Q: What does LDA give for Li2HgSiSe4 (I-4)?
A: The heat of formation is -0.72 eV atom⁻¹.

Task: estimate the r²SCAN result for intermetallic AuAg2Zn (P4/mmm).
Answer: heat of formation -0.09 eV atom⁻¹

Task: estimate the r2SCAN-L result for Pb3CGe2 (I-4m2).
Answer: heat of formation 0.72 eV atom⁻¹

Task: estimate the GGA-PBEsol result for ZnGa2SnN4 (Pmm2).
Answer: heat of formation -0.26 eV atom⁻¹

Q: What does r2SCAN+SOC give for intermetallic SrGa2Al4 (Cmmm)?
A: The heat of formation is -0.24 eV atom⁻¹.

Task: estimate the HSE result for intermetallic Ca3Ag2Ga (P4/mmm).
Answer: heat of formation -0.31 eV atom⁻¹

Task: estimate the PET-MAD-S 1.6 (machine-learned potential) result for LaLuIr4B4N2 (Cmmm).
Answer: heat of formation -1.02 eV atom⁻¹

Q: What does r²SCAN give for intermetallic CuSnBi (P63mc)?
A: The heat of formation is 0.16 eV atom⁻¹.

Task: estimate the PET-MAD-S 1.6 (machine-learned potential) result for BaScMg (Imma).
Answer: heat of formation 0.14 eV atom⁻¹

Task: estimate the rVV10 result for Nb2SSe3 (P3m1).
Answer: heat of formation -0.89 eV atom⁻¹

Task: estimate the PET-OMat-S (machine-learned potential) result for intermetallic IrPt2Pd (P4/mmm).
Answer: heat of formation 0.02 eV atom⁻¹

Q: What does r²SCAN give for lanthanum oxide (R-3c)?
A: The heat of formation is -3.71 eV atom⁻¹.
As measured, La2O3 (A-type, P-3m1) has a formation enthalpy of -1793.7 kJ/mol (298 K).